According to LAK on r²SCAN geometries, a Zn atom (bonded to 4 O; to 5 O without the defect; 3.97 Å from the defect) at interstitial H (charge -1; as H on metal; nearest metals Zn at 1.7 Å, In at 1.8 Å, In at 2.6 Å, In at 3.3 Å and Ga at 3.7 Å) in amorphous In-Ga-Zn-O (In:Ga:Zn = 3:2:1) (remark: such values missed their lab check; a learned potential made the glass; usually not the lowest form at this charge) has a C_Q(⁶⁷Zn) of 47.9 MHz.